With DLPNO-CCSD(T)/CBS//B3LYP-D4 plus ωB97M-V/SMD solvation, we obtain for the aqueous cleavage of the Si-O bond of SiF2-O in the ring SiF2O(SiH2O) (a cluster model of strained SiO2) by acid hydrolysis with H3O⁺ (3 further explicit waters, etchant at 1 mol/L, associative path) (remark: this method missed its lab check; probably too high, as the hydronium must stay beside the bond) a G(reactant complex) − G(separated reactants) at 25 °C of 35.2 kJ mol⁻¹, a G(adduct intermediate) − G(separated reactants) at 25 °C of 7.1 kJ mol⁻¹ and a ΔG of the product complex vs. separated reactants (25 °C) of -75.3 kJ mol⁻¹.